Computed values

SbSCl (Pnma) by LDA -> calculated band gap 1.50 eV